DFT results

[HISS] Rb3AuSn4 (Pmmn), (100) surface, 10.6 Å film: theoretical lowest direct band-gap energy E_dir = 0.454 eV
[DFT (PBEsol)] Ta2Co3Cu3 (Cm), (010) surface, 5.4 Å film: work function = 4.57 eV
[optB88-vdW] Mg4La2PtCu (Amm2), Co substituting for Cu, 1 in 4: electronic DOS in a window of about ±0.4 eV centered on the Fermi energy = 0.602 states/eV per atom
[HSEsol] Al2O3 (Cmc2_1): theoretical E_gap = 5.96 eV; vs measured: Al2O3 (phase not stated): band gap 8.8 eV (approximate)
[SOGGA] Fr2HCl (R-3m), v_Fr^{0} defect, relative to the pure elements, supercell of 28 atoms (remark: doubtful: it includes the strain energy of another functional's geometry): formation energy = 2.80 eV
[HSE06 hybrid DFT] NbNiSn (P6_3/mmc), In_Sn defect, site fraction 1/12: ΔE_sub = 0.40 eV
[r2SCAN meta-GGA] Ba3Au (Cmcm), H_i^{0} defect, supercell of 24 atoms: maximum host-atom displacement Δr_max = 0.543 Å
[MS0] Y4InSe2S (I4/mmm): cell volume per atom = 24.8 Å³/atom